## Y4CoPd in C2/c, (010) surface, 13.1 Å film
r2SCAN results
mean nearest-neighbour (NN) spacing: 2.784 Å
extent of the slab's atomic coordinates along the surface normal: 11.22 Å
shortest interatomic contact: 2.668 Å

## GeO₈Ti₂Zr(100) surface in Cmm2, 9.7 Å thick film
HSE06 results
mean nearest-neighbour (NN) spacing: 1.859 Å
extent of the slab's atomic coordinates along the surface normal: 8.962 Å
shortest interatomic contact: 1.768 Å

## SnAu, (110) film, about 15 Å thick, with Al for the outermost Sn
PBEsol results
mean nearest-neighbour (NN) spacing: 2.853 Å
z_max − z_min of the atomic positions: 11.94 Å
nearest-neighbour distance from a substitution site to the rest of the slab: 2.645 Å

## CuIn₂Pd₃(110) surface in P4/mmm, 9.2 Å thick film
r2SCAN results
mean nearest-neighbour (NN) spacing: 2.673 Å
extent of the slab's atomic coordinates along the surface normal: 7.459 Å
shortest interatomic contact: 2.592 Å